First-principles data

When the reaction Al-N-H* + TiCl4 → Al-N-TiCl3* + HCl (next cycle's ligand exchange; following N-H* + AlMe3 → N-AlMe2* + CH4 and then N-AlMe2* + NH3 → N-AlMe(NH2)* + CH4 and then N-AlMe(NH2)* + NH3 → N-Al(NH2)2* + CH4; the grafted Al is bonded to one N and two NH2 of the surface) on β-Si<sub>3</sub>N<sub>4</sub>(0001) surface with 6.0 NH<sub>2</sub>/nm² and 6.0 NH/nm² (1.50 nm² surface cell) is calculated with rev-vdW-DF2//r²SCAN+rVV10 (remark: r2SCAN+rVV10 missed its lab check on barriers), the transition-state energy above the adsorbed reactants is 1.13 eV, the barrier height measured from the separated reactants is -0.78 eV, the reverse activation energy relative to the adsorbed products is 0.31 eV and the overall energy barrier including desorption (largest rise from any state to a subsequent one) is 1.17 eV. When the reaction O-Ta(NMe2)3(OH)* + H2O → O-Ta(NMe2)2(OH)2* + HNMe2 (co-reactant's ligand exchange; following O-H* + Ta(NMe2)5 → O-Ta(NMe2)4* + HNMe2 and then O-Ta(NMe2)4* + H2O → O-Ta(NMe2)3(OH)* + HNMe2; the grafted Ta is bonded to one O of the surface) on low-cristobalite SiO<sub>2</sub>(101) carrying 4.9 single (Q³) SiOH groups per 100 Å² (1.63 nm² surface cell) is calculated with HSE06-D3(BJ)//r²SCAN+rVV10 (remark: r2SCAN+rVV10 missed its lab check on barriers), the transition-state energy above the adsorbed reactants is 0.56 eV, the barrier height measured from the separated reactants is -0.37 eV, the reverse activation energy relative to the adsorbed products is 1.09 eV and the overall energy barrier including desorption (largest rise from any state to a subsequent one) is 0.98 eV. We ran r²SCAN+rVV10 on the reaction CH3* + H* → CH4(g) (recombinative desorption) at two neighbouring top atoms (C-CH3 and C-H) on diamond(111) with H covering the rest of the surface (0.88 nm² surface cell) (remark: this method missed its lab check on barriers; a spin crossing wasn't calculated) and found that its E<sub>a</sub> is 3.61 eV. When the reaction SiH3* → SiH2* + H* (further dissociation; following SiH3(NiPr2) → SiH3* + NiPr2*; the grafted Si is bonded to one O of the surface) on bare wurtzite ZnO(10-10) (1.34 nm² cell) is calculated with HSE06-D3(BJ)//r²SCAN+rVV10 (remark: not checked against measurements), the activation energy E<sub>a</sub> is 0.09 eV and the barrier for the reverse reaction is 0.63 eV.